Computed values

We ran rVV10 on Nb3WO8 (space group R3m) (remark: doubtful: the cell and its end members may not have kept one structure) and found that its mixing energy relative to NbO2 and WO2 in the R3m structure is 3.099 meV/atom.
When NbWO4 (space group Pm) is calculated with vdW-DF2 (remark: doubtful: the cell and its end members may not have kept one structure), the mixing energy relative to NbO2 and WO2 in the R3m structure is -6.114 meV/atom.
We ran r²SCAN+D3(BJ) on NbW3O8 (space group R3m) (remark: doubtful: the cell and its end members may not have kept one structure) and found that its mixing energy relative to NbO2 and WO2 in the R3m structure is -16.22 meV/atom.